DFT results

| Crystal | Space group | Functional | DOS near E<sub>F</sub> (about ±0.2 eV) [states/eV per atom] |
|---|---|---|---|
| Y2HfN3 | I4/mmm | LDA | 0.177 |